Calculated properties

Calculations on CuCdAlTe3 [No. 122] with r2SCAN+rVV10 yield a calculated smallest direct gap of 1.36 eV.
Calculations on ScTiSn [I4/mmm] with DFT (r2SCAN) yield a net magnetization of 0.57 μB per atom.
With DFT (r2SCAN), we obtain for CoPd7 [No. 139] a mass per unit volume of 11.43 g/cm3, an energy above the convex hull of competing phases of 11 meV/atom, an energy of cohesion of 4.19 eV atom⁻¹ and a DOS(EF) of 1.01 per eV per atom.
With DFT (r2SCAN), we obtain for Ti3Si [No. 86] a shear modulus of elasticity of 72 GPa and a Young's modulus (Y) of 182 GPa.
With r2SCAN+rVV10, we obtain for In24RhAs7Se48 [P1] an atomic volume of 27.2 Å³ per atom.
With DFT (r2SCAN), we obtain for YZr3N4 [No. 65] (remark: 100% if the elements aren't told apart) a proportion of the equilibrium particle surface occupied by the dominant facet type of 66 %.
Calculations on Rh2Cd2B [No. 63] with r2SCANh yield a ΔEf of -0.39 eV atom⁻¹.
Calculations on Hf3TaRu4 [No. 229] with DFT (r2SCAN) yield an atomic volume of 16.5 Å³ per atom.
With DFT (r2SCAN), we obtain for Y12Cu5Sb [No. 71] an atomic volume of 26.0 Å³ per atom.
With hybrid DFT (HSE06), we obtain for V3Si2O8 [No. 64] a calculated smallest direct gap of 1.77 eV.
Calculations on Cu2ZnGeTe3S(010) [No. 1] with DFT (r2SCAN) yield an E_surf of 0.39 J m⁻².
With DFT-PBEsol, we obtain for TaMn2 [P63/mmc] a bulk modulus B0 of 257 GPa.